DFT results

* Nb2Ta in No. 139: WC density of states within about 0.2 eV of the Fermi level 1.324 states/eV per atom, mean Fermi velocity 4.997 10⁵ m/s
* purple plague (Al2Au), +1% (001) biaxial strain: AM05 density of states within about 0.2 eV of the Fermi level 0.299 states/eV per atom, mean Fermi velocity 10.96 10⁵ m/s, energy relative to the unstrained cell 1.413 meV/atom, mean in-plane stress, positive in tension 1.301 GPa
* BaAu2 in P6/mmm, -0.5% biaxial strain in the (10-10) plane: LDA density of states within about 0.2 eV of the Fermi level 0.334 states/eV per atom, mean Fermi velocity 6.104 10⁵ m/s
* L12 Co3Ta in No. 221: r²SCAN density of states within about 0.2 eV of the Fermi level 0.706 states/eV per atom, mean Fermi velocity 2.924 10⁵ m/s
* AuLaSb2 in No. 129: revTPSS (remark: doubtful: the k-mesh, or the interpolation on it, may be too coarse) density of states within about 0.2 eV of the Fermi level 0.284 states/eV per atom
* fcc Ca, at 0.5 gigapascals: PBE density of states within about 0.2 eV of the Fermi level 1.156 states/eV per atom, mean Fermi velocity 3.819 10⁵ m/s, Drude plasma energy (mean over directions) 4.419 eV, resistivity times mean free path, ρλ (mean over directions) 11.19 10⁻¹⁶ Ω m²
* Au2Lu in No. 227: PBEsol density of states within about 0.2 eV of the Fermi level 0.785 states/eV per atom, Drude plasma energy (mean over directions) 5.477 eV, resistivity times mean free path, ρλ (mean over directions) 9.217 10⁻¹⁶ Ω m²
* rhombohedral Sb in No. 166, uniaxial strain ∥ [1-100]: +1%, transverse dimensions constant: r²SCAN (remark: doubtful) density of states within about 0.2 eV of the Fermi level 0.075 states/eV per atom
* WC-type NNb in No. 187, at 4.5 gigapascals: PBE density of states within about 0.2 eV of the Fermi level 0.116 states/eV per atom
* SiSr in No. 63, lattice parameters set to BaSi values: r²SCAN density of states within about 0.2 eV of the Fermi level 0.317 states/eV per atom, Drude plasma energy (mean over directions) 2.254 eV, resistivity times mean free path, ρλ (mean over directions) 46.84 10⁻¹⁶ Ω m²
* AlMo2Nb in No. 123: PBE density of states within about 0.2 eV of the Fermi level 0.843 states/eV per atom, mean Fermi velocity 3.623 10⁵ m/s
* BaSi in No. 63: PBEsol density of states within about 0.2 eV of the Fermi level 0.337 states/eV per atom, Drude plasma energy (mean over directions) 2.015 eV, resistivity times mean free path, ρλ (mean over directions) 50.14 10⁻¹⁶ Ω m²
* A15 SbV3: LAK (remark: doubtful) density of states within about 0.2 eV of the Fermi level 0.478 states/eV per atom
* α-Ta, at 12 gigapascals: PBE density of states within about 0.2 eV of the Fermi level 1.275 states/eV per atom, mean Fermi velocity 6.253 10⁵ m/s
* B2 IrAl in Pm-3m: PBEsol (remark: doubtful) density of states within about 0.2 eV of the Fermi level 0.264 states/eV per atom
* AlB2-type B2Y, -0.75% (10-10) biaxial strain: WC density of states within about 0.2 eV of the Fermi level 0.327 states/eV per atom, mean Fermi velocity 5.991 10⁵ m/s, energy relative to the unstrained cell 1.882 meV/atom, mean in-plane stress, positive in tension -3.276 GPa
* CaN2Sr2 in No. 139: r²SCAN density of states within about 0.2 eV of the Fermi level 0.576 states/eV per atom
* NbRu2Al in Fm-3m, at 9 GPa: LDA density of states within about 0.2 eV of the Fermi level 0.096 states/eV per atom
* CNbTa in No. 156: TPSS density of states within about 0.2 eV of the Fermi level 0.281 states/eV per atom, mean Fermi velocity 3.565 10⁵ m/s
* beta-tin Si in No. 141: SCC-DFTB (tight binding) density of states within about 0.2 eV of the Fermi level 0.403 states/eV per atom, mean Fermi velocity 10.90 10⁵ m/s, energy relative to the diamond structure 407.8 meV/atom
* CHfSiZr in No. 123: PBE density of states within about 0.2 eV of the Fermi level 0.186 states/eV per atom, mean Fermi velocity 4.306 10⁵ m/s
* CsCl-type LaMg: PBEsol density of states within about 0.2 eV of the Fermi level 1.014 states/eV per atom, mean Fermi velocity 3.729 10⁵ m/s, Drude plasma energy (mean over directions) 3.823 eV, resistivity times mean free path, ρλ (mean over directions) 14.41 10⁻¹⁶ Ω m²
* NiAs-type PdTe, +1.5% biaxial strain parallel to (0001), zero out-of-plane strain: LDA density of states within about 0.2 eV of the Fermi level 0.508 states/eV per atom, mean Fermi velocity 5.868 10⁵ m/s, energy relative to the unstrained cell 7.394 meV/atom, mean in-plane stress, positive in tension 3.955 GPa
* CHfRuW in No. 187, lattice parameters set to HfWAlC values: r²SCAN density of states within about 0.2 eV of the Fermi level 0.483 states/eV per atom